gaseous SbF4, name: antimony tetrafluoride by ωB97M-V//ωB97X-D3(BJ) -> F 2p character of the excess-electron orbital in the relaxed anion 49 %, Sb 5s character of the excess-electron orbital in the relaxed anion 30 %, Sb 5p character of the excess-electron orbital in the relaxed anion 18 %, RMS radius of the excess-electron orbital in the relaxed anion 1.9 angstrom
gaseous SF6, name: sulfur hexafluoride by ωB97M-V//ωB97X-D3(BJ) -> F 2p character of the excess-electron orbital in the relaxed anion 60 %, S 3s character of the excess-electron orbital in the relaxed anion 32 %, S 3p character of the excess-electron orbital in the relaxed anion 4 %, RMS radius of the excess-electron orbital in the relaxed anion 1.7 angstrom